Computed values

1. titanium (space group P6$_{3}$/mmc, no. 194), vacancy-mediated Ni diffusion, Ti-site substitutional–vacancy pair, vacancy also on the Ti site: PBEsol on r2SCAN geometries (remark: not checked against measurements; a lower path may be missing) barrier to migration parallel to the (001) plane 0.80 eV, maximum saddle-point energy of the dopant-moving jumps, with the lowest dopant–vacancy pair as zero 0.80 eV